Compound  Space group  Functional  Shear elastic modulus [GPa]  Young modulus [GPa]
Cu2Mn(PO4)2  P1  r2SCAN+U  48  124
SrGe4  R-3m  r2SCAN+rVV10  42  102
CoAs (cobalt arsenide)  Pnma  DFT (r2SCAN)  86  219
TiNb5Mn9Sn4Ge  I-4  DFT (r2SCAN)  48  127
CoPd5ZnS2  I-4m2  DFT (PBEsol)  46  127
LaMgSi2  I41/amd  DFT (r2SCAN)  58  138
YSbO3  Pnma  DFT (r2SCAN)  53  136
Li4SrLa3V6O18  P4/mmm  DFT (r2SCAN)  100  254
Mn2AlC  P63/mmc  DFT (PBEsol)  103  260
Mn2FeSe3  P4/nmm  DFT (r2SCAN)  29  73
ordered CrTe0.5Se0.5  P-6m2  DFT (r2SCAN)  19  53
NaLaMn2O6  Pmma  r2SCAN+U  92  236